DFT results

At the HSE06 at r2SCAN's lattice level, Sn on Zn's site next to interstitial H in wurtzite ZnO (P63mc) (charge +1, Cs symmetry, local vibrational mode: the highest of 4, mainly a stretch of O-H) shows a harmonic wavenumber ν̃ of 3639 1/cm.
At the PBE0-D3(BJ) on r2SCAN+rVV10 geometries level, the reaction P=O + NH3 → P(NH2)-OH of one molecule with one P=O bond in B- and P-doped silica glass with B:P:Si = 3:2:14 (simulated as Si28B6P4O75) (one typical site, bond length 1.45 Å, first shell of attacked P: O at 1.45, 1.56, 1.57, 1.58 Å, first shell of double-bonded O: 1 P) (remark: not checked against measurements; the glass is a bond-switching model) shows an insertion energy of the intact molecule from the gas phase to a site beside the bond in the empty glass of -0.37 eV.
At the transition-state theory on rev-vdW-DF2//r2SCAN+rVV10 level, the reaction Ru(dmpd)2 → C14H21Ru* + H* (by C-H scission; Ru(dmpd)2 = bis(2,4-dimethylpentadienyl)ruthenium) at a full inhibitor layer of aniline (bound by aniline → C6H6N* + ½ H2; 1.9 per nm²) on clean (0001) surface of ruthenium (supercell area 1.57 nm², p_gas = 10 Pa) (remark: not checked against measurements; assumes that the H is carried off; with estimated vibrations) shows a log10 of the net rate per site in s⁻¹ at 150 °C, ignoring competing reactions of -2.9, a log10 of the net rate per site in s⁻¹ at 250 °C, ignoring competing reactions of -2.9 and a log10 of the net rate per site in s⁻¹ at 350 °C, ignoring competing reactions of -2.9.
According to HSE06, a substitutional Tc impurity at the Hf site in monoclinic hafnia (net magnetization 2 μB (q = -1), 1 μB (q = -2)) (remark: such barriers missed their lab check, and real ones can be far lower) has a classical electron trapping barrier from configuration-coordinate potential energy curves, defect charge -1 before capture of 0.00 eV and a Marcus barrier for electron capture in charge state -1 of 0.00 eV.
According to transition-state theory on r2SCAN+rVV10 (no better than guessing on published processes), the initial uptake of HfCl4 after the inhibitor pyridine (100 Pa; a full layer wherever it stays) on bare Cu(111) vs. β-Si3N4(0001), σ(OH) = 6.0 nm⁻², σ(NH) = 6.0 nm⁻² (precursor pressure at the surface 10 Pa) (remark: this method missed its lab check on sticking probabilities; first steps on ideal surfaces, not a film's selectivity; the limits are for a further step that takes 1 s or no time; the slab has a lower form; this approach missed its lab check on selectivity; uptake on Cu(111) is rough; uptake on hydroxylated Si3N4 may be too low) has a lower bound on log10 of the Cu(111):hydroxylated Si3N4 uptake-rate ratio at 150 °C of -20.7, a lower bound on log10 of the Cu(111):hydroxylated Si3N4 uptake-rate ratio at 250 °C of -19.8, a lower bound on log10 of the Cu(111):hydroxylated Si3N4 uptake-rate ratio at 350 °C of -0.9, an upper-bound log₁₀ uptake-rate ratio, Cu(111)/hydroxylated Si3N4, at 150 °C of -3.9, an upper-bound log₁₀ uptake-rate ratio, Cu(111)/hydroxylated Si3N4, at 250 °C of -2.9 and an upper-bound log₁₀ uptake-rate ratio, Cu(111)/hydroxylated Si3N4, at 350 °C of 6.2.
According to harmonic transition-state theory on r2SCAN+rVV10//rev-vdW-DF2, the decomposition of surface-bound MoOCl4 to surface-bound MoCl4 and O on Mo(110) with 5.3 coadsorbed Cl atoms per nm² (supercell area of 1.12 nm²) (remark: the same calculation in rev-vdW-DF2 missed its lab check on clean surfaces' barriers; the layer rearranges into a higher form than its reference, and a lower one may exist; it may split as it lands; the saddle has no imaginary mode on a rigid slab; the barrier may be too low, as DFT didn't follow the whole path) has a log10(k_f/s⁻¹) at 200 °C of 8.3, a log10(k_f/s⁻¹) at 300 °C of 9.1, a log10(k_f/s⁻¹) at 400 °C of 9.6 and a common logarithm of the rate constant of the back reaction in s⁻¹ per site, at 300 °C and unit coverages of -0.2.
According to PBEsol + defect scattering theory, off-center substitutional W at the Si site in Si2Zr (Cmcm) (Wyckoff 4c site of Si, shortest interatomic distance 2.39 Å (to Si)) (remark: not checked against measurements) has a direction-averaged residual resistivity per atomic percent in the dilute limit of 37.0 μΩ cm per at.%.
According to PBEsol, the layered Ruddlesden-Popper perovskite Ba2TiO4 (film orientation: (001), biaxial strain: -2%, SG: I4/mmm) (remark: not checked against measurements) has a deformation energy vs. the unstressed lattice of 58.5 meV per formula unit and an avg. in-plane stress (tensile +, compressive −) of -5.0 GPa.
According to rev-vdW-DF2, the reaction CHCHCHCHCH* + O* → CHCHCHCHC* + OH* on W(110) (remark: not checked against measurements) has a ΔE_rxn (species adsorbed separately) of 0.71 eV.
At the RPBE//rev-vdW-DF2 level, CH2OH(ads) → CHOH(ads) + H(ads) on Si-terminated tetragonal MoSi2(112) (remark: not checked against measurements; the surface itself rearranges) shows a ΔE_rxn (species adsorbed separately) of 0.36 eV.
At the rev-vdW-DF2//r2SCAN+rVV10 level, diethyl sulfide adsorbed on clean (100)-oriented TiN surface (surface cell area 1.16 nm²) (remark: not checked against measurements) shows a molecular adsorption energy (negative if bound) of -0.94 eV.
According to rev-vdW-DF2, an ordered monolayer of the aminosilane C16H21NSi (O-H* + R-SiMe2(NMe2) → O-SiMe2R* + HNMe2, R = biphenyl-4-yl) on hydroxylated α-quartz SiO2(0001) (9.7 geminal silanols/nm²) (packing density 3.25 molecules/nm², 2 per supercell) (remark: this kind of calculation missed its lab check; such changes were mostly too negative) has a ΔWF upon coating (vacuum-level offset, band bending not included) of -1.57 eV.
According to PBE0-D3(BJ)//ωB97X-D3(BJ), the gas-phase ion-pair formation e⁻ + NbFCl3 → NbCl3⁺ + F⁻ + e⁻ (remark: not checked against measurements) has a minimum energy thermochemically required for the reaction at 0 K of 10.27 eV.
At the CCSD(T)//ωB97X-D3(BJ) level, the gas-phase ion-pair formation e⁻ + GeN → Ge⁻ + N⁺ + e⁻ (parent molecule: germanium mononitride) (remark: not checked against measurements) shows a minimum energy thermochemically required for the reaction at 0 K of 16.66 eV.
According to ωB97M-V//ωB97X-D3(BJ), gaseous SnMe3(CH2SiMe3) (name: trimethyl(trimethylsilylmethyl)tin) has a weight of C-centered 2p orbitals in the vertical-ionization hole orbital of 72 %, a weight of Sn-centered 5p orbitals in the vertical-ionization hole orbital of 14 %, a weight of H-centered 1s orbitals in the vertical-ionization hole orbital of 5 %, a weight of Si-centered 3p orbitals in the vertical-ionization hole orbital of 4 % and an RMS radius of the orbital vacated by vertical ionization of 2.3 Å.
At the ωB97X-D3(BJ) level, the reactant complex for MoCl5 + cyclo[OSiH2OSiH2OSiH2] → Mo(OSiH2OSiH2OSiH2Cl)Cl4 in the gas phase (doublet; second reactant: a molecular model of a siloxane ring of three Si; surface modeled: silica) shows a distance between the Si and Cl atoms that become bonded in the reaction of 3.13 Å and a Si-Cl MBO (bond formed on reaction) of 0.08.
At the RPBE//rev-vdW-DF2 level, surface decomposition of COOH* to CO2* + H* on the Si termination of NbSi2(10-12) (remark: not checked against measurements; the surface itself rearranges) shows a ΔE_rxn (species adsorbed separately) of -0.16 eV.
At the ωB97M-V//ωB97X-D3(BJ) level, gaseous W(NtBu)(NMe2) (name: (tert-butylimido)(dimethylamido)tungsten) (remark: the doublet is spin-contaminated, so the true gap may differ much; a ground state's spin is unsure) shows an electronic spin-state splitting E_doublet − E_quartet of 0.07 eV.
According to ωB97M-V//ωB97X-D3(BJ), the gas-phase dissociative electron attachment e⁻ + InMe2(hfac) → InMe2⁻ + hfac (hfac: hexafluoroacetylacetonato) (remark: not checked against measurements) has a minimum energy thermochemically required for the reaction at 0 K of 3.21 eV.
At the ωB97M-V/SMD//B3LYP-D4 with no outer waters and a literature proton hydration energy level, the deprotonation of C6H6NO2⁺ to C6H5NO2 and H⁺ in aqueous solution (ligand, in any protonation state: picolinate) (remark: this method missed its lab check; the method's mean absolute error on like measurements is 3.0 log units) shows a negative base-10 logarithm of the acid dissociation constant at 25 °C of -1.9 and a ΔG° of reaction at 25 °C of -10.8 kJ/mol.
At the ωB97M-V//ωB97X-D3(BJ) level, the dissociation of gaseous SiHBr⁺ into SiBr and H⁺ (remark: not checked against measurements) shows a dissociation energy D_0 of 7.56 eV.
At the DD-RSH-CAM level, the point defect Mo_{W} in 2H-S2W (P6_3/mmc) shows a sole stable charge state of 0.00 e.
At the ωB97M-V/SMD//B3LYP-D4 with 12 explicit outer waters level, [Ni(NO3)3(H2O)3]⁻(aq) (octahedral, triplet, ligand bound by 3 O; ligand, in any protonation state: nitrate) shows a sum of IAO charges on the outer-shell water molecules of -0.05 e.
At the r2SCAN-D4//ωB97X-D3(BJ) level, the gas-phase bond fission of CCl2 yielding CCl + Cl (remark: not checked against measurements) shows a BDE at 0 K of 3.35 eV.
At the ωB97X-D3(BJ) level, gaseous SnH2Cl2⁻ (doublet, anion of: dichlorodihydridotin) shows a Hirshfeld charge on Sn of 0.15 e, a Hirshfeld charge on each H atom of -0.12 e, a Hirshfeld charge on each Cl atom of -0.46 e, a Hirshfeld spin population ρ_spin(Sn) of 0.61, a per-atom H Hirshfeld spin population of 0.05 and a per-atom Cl Hirshfeld spin population of 0.14.
According to rev-vdW-DF2, the elementary step SiClI* → SiI* + Cl* on the Si-terminated (011) surface of IrSi (axes b < a < c) has a length of the breaking Cl-Si bond in the transition state of 3.60 Å, an absolute value of the transition-state imaginary frequency, frozen slab of 121 1/cm, a net atomic Bader charges summed over the adsorbate in the transition state of 0.20 e and a ZPE correction to the forward barrier of -0.01 eV.
According to LC-ωPBE-D3(BJ)/SMD//B3LYP-D4, the aqueous cleavage of the Si-N bond of Si(NHSiH3)(OH)2-NHSiH3 (a cluster model of silicon nitride) by acid hydrolysis with H3O⁺ (3 further explicit waters, etchant at 1 mol/L, associative path) (remark: this method missed its lab check; the change with temperature is unreliable; ωB97M-V's Si-N barriers are far below those from measured etch rates) has a log10 of the pseudo-first-order Eyring rate constant per bond in s⁻¹ at 80 °C and 1 mol/L etchant of 4.3 and a log10 of the pseudo-first-order Eyring rate constant per bond in s⁻¹ at 160 °C and 1 mol/L etchant of 3.6.
At the ωB97M-V//ωB97X-D3(BJ) level, gaseous NiF (name: nickel monofluoride) (remark: a ground state's spin is unsure; an electronic state is unsure; not a one-electron transition, so may not be a spectrum's first strong band) shows a ΔE for anion relaxation from the neutral equilibrium structure of -0.16 eV.
At the ωB97M(2)//PBE0-D3(BJ) level, the gas-phase reaction TiBr → Ti + Br (remark: a ground state's spin is unsure) shows an enthalpy of bond dissociation at 298 K of 355.4 kJ/mol.
According to r²SCAN, a V_O–F complex near the a-Al2O3/bixbyite In2O3(001) interface (1.9 angstroms inside the Al2O3 (amorphous) from interface 1) (remark: one site in one model; includes a wider rearrangement of the stack; a lower structure may be missing; not checked against measurements) has an energy released on capturing an isolated fluorine atom from vacuum (E_F − E_V = 0 in bixbyite In2O3) of 3.09 eV, a fluorine binding energy referenced to the isolated atom (Fermi energy at the center of the bixbyite In2O3 bandgap, positive if favorable) of 3.92 eV and a F binding energy E_b (free-atom reference, positive if bound, E_F at the bixbyite In2O3 CBM) of 4.76 eV.
At the PBEsol ΔSCF on r2SCAN geometries level, the point defect Sb_{Sn} in rutile O2Sn (P4_2/mnm) (charge +1, atom: O with 1 Sb at 2.00 Å and 2 Sn at 2.11 Å, 2.0 Å from the defect) (remark: such values missed their lab check) shows a change in oxygen 1s binding energy from its perfect-crystal value of 0.71 eV.
According to r²SCAN, an In atom (with a share of the trapped electrons; neighbours O at 2.09, 2.13, 2.18 and 2.42 Å; nearest metal Zn at 2.67 Å; 1.81 Å from the defect) at an O vacancy (charge 0; the missing O was bonded to 2 In, 1 Ga and 1 Zn; nearest metals In at 1.8 Å, Zn at 1.9 Å, Ga at 2.2 Å, In at 2.7 Å and Zn at 3.2 Å) in InGaZnO4 (amorphous) (remark: not checked against measurements; a learned potential made the glass; with the core hole its sign may differ) has an initial-state In 1s core-level shift (CLS) from the mean In binding energy in the defect-free film of -0.34 eV and an In 1s BE shift (initial state only, same atom, defective minus pristine) of 0.06 eV.